DFT results

[transition-state theory on RPBE//r2SCAN+rVV10] (001)-(2×1) surface of Si with a Ge surface layer one atom thick, clean away from the reaction site, reaction SiH2CH3* → SiH(CH3)* + H* (decomposition of an adsorbed fragment; the group's H moves to a surface Ge atom that is three or more bonds from its site, and its Si atom bonds to a surface Ge atom that is two bonds from its site) at the two atoms of one dimer (Ge-SiH2CH3 and Ge-H), 2.36 nm² surface cell (remark: r2SCAN+rVV10 missed its lab check on barriers; a state with two lone dangling bonds may have a lower, spin-polarized form; the saddle may be that of another motion): common logarithm of the reaction rate constant over the barrier (s⁻¹) at T = 400 °C = 1.3, common logarithm of the reaction rate constant over the barrier (s⁻¹) at T = 600 °C = 3.9, common logarithm of the reaction rate constant over the barrier (s⁻¹) at T = 800 °C = 5.6, common logarithm of the reaction rate constant over the barrier (s⁻¹) at T = 1000 °C = 6.7
[DFT-LDA] polar orthorhombic (Pca21) ZrO2 with In on 6.25% of the cation sites and Ta on 6.25% of the cation sites, stress-free, one Zr28In2Ta2O64 SQS, monodomain, 1 = long axis, 3 = polarization direction with fluorite as the nonpolar reference (remark: not checked against measurements): piezoelectric stress coefficient e33 = -1.77 C/m2, piezoelectric stress coefficient e31 = -1.48 C/m2, piezoelectric stress coefficient e32 = -1.66 C/m2, piezoelectric stress coefficient e15 = -0.19 C/m2, piezoelectric stress coefficient e24 = 0.76 C/m2
[r²SCAN] a-InGaZnO (In:Ga:Zn = 3:1:1), In atom (bonded to 5 O; 3.55 Å from the defect) at an O vacancy holding one H (charge +1; as H on metal; the missing O was bonded to 2 In and 1 Zn; nearest metals In at 1.9 Å, In at 2.2 Å, Zn at 3.0 Å, Ga at 3.2 Å and In at 3.7 Å) (remark: not checked against measurements; a learned potential made the glass; includes a lasting rearrangement of the glass; without the cell's charged background, about 0.2 eV higher per unit of positive charge; with the core hole its sign may differ): initial-state ΔBE(In 1s) vs. the In mean in the defect-free film = -0.23 eV, initial-state In 1s core-level binding energy shift relative to the same atom in the defect-free structure = -0.12 eV
[HSE06 on r2SCAN geometries] a-InGaZnO4 at a low density of 5.53 g/cm³, O atom (bonded to 3 Ga; 3.52 Å from the defect) at interstitial H (charge -1; as a hydroxyl; nearest metals Ga at 2.4 Å, Ga at 2.5 Å, Zn at 2.5 Å, Zn at 2.7 Å and In at 2.9 Å) (remark: such values missed their lab check; a learned potential made the glass; metals trap two of the electrons, and in HSE06 such forms are almost never as stable as charge +1; includes a lasting rearrangement of the glass): ¹⁷O quadrupolar coupling constant C_Q = 5.92 MHz
[transition-state theory on rev-vdW-DF2//r2SCAN+rVV10] amorphous SiO2 surface with an OH density of 4.1 nm⁻², reaction O-[C3H9Si]* + ZrCl4 → O-ZrCl3* + [C3H9Si]Cl at a full inhibitor layer of (dimethylamino)trimethylsilane (bound by SiMe3(NMe2) + H* → SiC3H9* + C2H7N; 2.8 per nm²), less one molecule per cell,, A = 1.45 nm², P = 10 Pa (remark: not checked against measurements; one patch of a glass that a learned potential made; the slab has a lower form; with estimated vibrations): log10 k_fwd (k_fwd in s⁻¹, adsorbed reactant) at 250 °C = -3.3
[transition-state theory on r2SCAN+rVV10] clean tungsten (110) surface, reaction C5H7O2* + H2 → Hacac + H* at a full inhibitor layer of acetylacetone (enol) (bound by Hacac → C5H7O2* + ½ H2; 2.7 per nm²), A = 1.48 nm², P = 10 Pa (remark: this method missed its lab check on layers' densities and losses): log10 k_des (k_des in s⁻¹) for the gaseous product at 250 °C = -3.9, log10 of the reactive sticking coefficient at 250 °C = -18.3
[one-shot HSE06 on r2SCAN+rVV10 orbitals and geometries] a free-standing (001) film of 6 cation layers cut from tetragonal (P42/nmc) HfO2, indexed on a 3.6 × 3.6 × 5.2 Å cell, in-plane lattice relaxed, with areas as cut, bare (remark: not checked against measurements): E_rel of the parent crystal (reference: bulk monoclinic P21/c) = 155.5 meV per cation
[r2SCAN+rVV10] Gd,Ga-codoped polar orthorhombic (Pca2_1) ZrO2 with Gd on 3.12% and Ga on 3.12% of the cation sites and compensating vacancies on 1.56% of the O sites, fully relaxed Zr30GdGaO63 supercell, one special quasi-random structure: average effective coordination number of O = 3.3, average bond length lav of O = 2.139 Å
[LAK ΔSCF on r2SCAN geometries] pair of W(110) electrodes separated by amorphous HfO2, W atom (bonded to 10 W at 2.61 to 3.24 Å and 2 Hf at 3.18 to 3.32 Å; in the electrode's outer plane) in a stack (remark: atoms' shifts narrowly missed their lab check; one small model of the interface; the stack has a lower, rebuilt form): Fermi-level-referenced W 4f7/2 binding energy (calibrated with one measured line) = 30.65 eV, ΔBE (W 4f, vs. electrode-interior mean) = -0.51 eV
[r²SCAN] S at the Σ11 (113)[1-10] symmetric tilt grain boundary in bcc Mo, areal solute density 1/0.99 nm⁻² (remark: not checked against measurements): segregation energy to the free surface, referenced to a substitutional solute in bulk Mo, without solute migration to another surface site after cleavage (negative favours segregation) = -4.53 eV
[r2SCAN+rVV10] OH adsorbed on Cl-terminated Si(100)-(2×1) with one Cl per dimer atom, coverage 0.85 per nm², reacted: its O on 2 Si, inserted into a surface bond, and in the surface 1 Si-Si bond opened (remark: not checked against measurements; electrons probably enter the slab's conduction band, so it's sensitive to the cell and method; other products may be lower): E_ads for reactive adsorption from the gas phase (negative if exothermic) = -2.86 eV
[r²SCAN] additional Ca atom in F-doped silica glass (SiOF) with 7% F, in the 0 charge state, mean over the most stable site of each cell (remark: the glass is a bond-switching model): QB(Ca) = 1.68 e, total spin moment M_tot = 0 Bohr magnetons
[ωB97M-V//ωB97X-D3(BJ)] gas-phase dissociation AlMeF2⁺ → AlMeF + F⁺ (remark: not checked against measurements): ΔE_diss(0 K) = 13.50 eV
[ωB97M-V/SMD//B3LYP-D4] aqueous Si-O bond rupture in the Si(NH2)3-OSiH3 cluster model of Si oxynitride with HF and H3O⁺ as co-reactants, 3 additional explicit water molecules, 1 M preassociated etchant, associative pathway (remark: this method missed its lab check): Gibbs free energy of the reactant complex relative to the separated reactants at 25 °C = -33.6 kJ/mol, G_rel of the 1st TS (Si–F formation with 2-fold H transfer, 25 °C, separated reactants as reference) = -21.0 kJ/mol, free-energy difference at 25 °C (first intermediate, an adduct, minus separated reactants) = -65.1 kJ/mol, G(INT2, adduct) − G(separated reactants) at 25 °C = -113.1 kJ/mol, ΔG‡ for Si-O bond formation via TS3 measured from the separated reactants at 25 °C = -79.4 kJ/mol, Gibbs energy of the third reaction intermediate (adduct) minus the summed Gibbs energies of the individual reactants at 25 °C = -106.9 kJ/mol
[LC-ωPBE-D3(BJ)/SMD//B3LYP-D4 with no outer waters] aqueous conversion of [MoO2(C3H5O3)(OH)(H2O)] (distorted octahedral, singlet, ligand bound by 1 alcohol O and 1 carboxyl O, protonated at carboxyl O) to [MoO2(C3H5O3)(OH)] (trigonal bipyramidal, singlet, ligand bound by 1 alcohol O and 1 carboxyl O, protonated at carboxyl O), balanced by liquid water; ligand, in any protonation state: L-lactate (remark: not checked against measurements): ΔG°(25 °C) = -5.4 kJ/mol
[RPBE on rescaled rev-vdW-DF2 geometries] I_Co in FM Co(0001) (site depth 4.0 Å) (remark: the same calculation in rev-vdW-DF2 missed its lab check on pure metals): substitutional defect formation energy E_f (I source: gaseous HI − ½ H2, Co sink: ferromagnetic solid Co) = 3.38 eV